Calculated properties

* stishovite (SiO2) in P42/mnm: PBEsol (remark: doubtful) energy relative to the P6222 structure 53.66 meV/atom
* cubic TiO2 in Fd-3m: Buckingham (force field) energy relative to the P6222 structure -13.90 meV/atom
* cubic WSi2 in Fm-3m: rSCAN (remark: doubtful: it includes the strain energy of another functional's geometry) energy relative to the P6222 structure 815.5 meV/atom
* tetragonal rutile SnO2: PBE energy relative to the P6222 structure -385.7 meV/atom